Task: estimate the r2SCAN meta-GGA result for BaGa(PO4)2 (space group C2/m).
Answer: E_form -2.46 eV atom⁻¹